(100)-oriented SrAgZn<sub>2</sub>In surface (No. 44), 8.6 Å slab | BEEF-vdW | N(E) within ~0.2 eV of E<sub>F</sub>: 0.587 states/eV per atom
Pb<sub>3</sub>O<sub>4</sub> (trilead tetraoxide) (No. 55), Pb-site Pd (site 1 of 2), 1/12 substitution | DFT-r2SCAN | ΔE<sub>sub</sub>: 1.7 eV
AuSn<sub>3</sub> (No. 5), neutral Au vacancy defect (site 2 of 3), supercell of 32 atoms, under tin-rich conditions | DFT-PBEsol | formation energy E<sub>f</sub>: 0.3 eV
Ca2AgIn8 (P4/mmm), neutral In vacancy (site 1 of 3), 33-atom cell, from the pure elements | DFT-PBEsol | formation energy E<sub>f</sub>: 0.8 eV